First-principles data

| crystal | symmetry | case | theory | remark | result |
|---|---|---|---|---|---|
| LuNaSSe | I4_1md | uniaxial [110] strain of +1.5%, laterally clamped | DFT (PBE) | - | lowest zone-center optical phonon frequency (negative if imaginary) 46.72 cm⁻¹; average electronic part of the relative permittivity 6.050; isotropically averaged refractive index n(λ → ∞) 2.460 |
| cadmium selenide | - | free-standing 2D crystal | hybrid DFT (HSE06) | - | computed bandgap 1.18 eV |
| LaAsSe3 | P21/m | - | AM05 | - | electron effective mass 0.42 m₀ |
| La4N3F3 | P2/m | (001) plane strained biaxially by -1.5% | DFT (PBE) | doubtful | direction-averaged hole mass m_h (harmonic mean) 1.575 m₀ |